First-principles data

* unmodified α-Al2O3(0001) surface, reaction Al(SCH3)* + CH3SH(g) → Al(SCH3)2* + H* (on O) at a top Al atom (originally bonded to 3 O), 1.37 nm² slab cell: HSE06-D3(BJ)//r²SCAN+rVV10 (remark: not checked against measurements) reaction energy of the ligand's uptake -2.27 eV